Compound; Space group; Case; Method; Remark; Work function Φ [eV]
NbPt2 (100); Immm; 4.2 Å film; r2SCAN; -; 4.81
CuSn2 (100); Pnma; 10.7 Å film; r2SCAN+SOC; -; 4.40
NbIr5Ga4; P4/mmm; (110) surface, 6.2 Å film; PBEsol; -; 4.91
TaPd2; Immm; (010) surface, 9.6 Å film; r2SCAN+SOC; -; 4.51
Mg5HfAu6 (100); C2/m; 20.9 Å film; r2SCAN+SOC; -; 4.13
NbMo3S4Se4; Cm; 2D form, 1 layer; r2SCAN; -; 5.75
AuGa (11-20); P63/mmc; 3.8 Å film; HSE06; doubtful; 4.75
LaRh2P2; P4/nmm; (100) surface, 8.3 Å film; vdW-DF3-opt2; -; 4.15
LaO; -; (110) surface slab, about 10 Å thick, with Lu for the outermost La; r2SCAN; -; 2.93
MgLaPt (100); P4/nmm; 8.4 Å film; r2SCAN; -; 3.10
Y3RhIn2Al3 (10-10); P-62m; 18.5 Å film; MGGAC; -; 3.65
BaMgAu (101); P4/nmm; 11.9 Å film; r2SCAN; -; 3.31